DFT results

With ωB97X-D3(BJ), we obtain for the gas-phase protolysis ScClF2 + HF → ScF3 + HCl a Sc-Cl distance (reacting bond in the first reactant) of 2.30 Å, a Sc-Cl Mayer bond order (reacting bond in the first reactant) of 1.00, a Hirshfeld charge on the Sc in the first reactant of 0.90 e, a H-F distance (reacting bond in the second reactant) of 0.93 Å and a H-F Mayer bond order (reacting bond in the second reactant) of 0.97.
Calculations on an intermediate of the gas-phase ligand exchange ScCp2Cl + Al(CH3)3 → Sc(CH3)Cp2 + Al(CH3)2Cl (singlet spin state, old bonds retained alongside the new) with ωB97X-D3(BJ) yield a Sc-Cl distance (bond that the reaction breaks) of 2.53 Å, a Sc-Cl Mayer bond order (bond that the reaction breaks) of 0.60, a Al-C distance (bond that the reaction breaks) of 2.06 Å, a Al-C Mayer bond order (bond that the reaction breaks) of 0.68, a Sc-C distance (bond that the reaction forms) of 2.47 Å and a Sc-C Mayer bond order (bond that the reaction forms) of 0.49.
Calculations on the gas-phase silylation ScCp2Cl + Si2H6 → Sc(SiH3)Cp2 + SiH3Cl with ωB97X-D3(BJ) yield a Sc-Cl distance (reacting bond in the first reactant) of 2.37 Å, a Sc-Cl Mayer bond order (reacting bond in the first reactant) of 1.00, a Hirshfeld charge on the Sc in the first reactant of 0.44 e, a Si-Si distance (reacting bond in the second reactant) of 2.33 Å, a Si-Si Mayer bond order (reacting bond in the second reactant) of 0.95 and a Hirshfeld charge on the Si at the reaction site in the second reactant of 0.2 e.
Calculations on gaseous ScCl2(OtBu) (name: (tert-butoxo)dichloroscandium) with ωB97X-D3(BJ) yield a Sc-Cl distance (center to ligand) of 2.307 Å, a Sc-O distance of 1.815 Å, a Cl-Sc-Cl angle of 123 degrees, a smallest Cl-Sc-O angle of 118 degrees and a largest Cl-Sc-O angle of 119 degrees.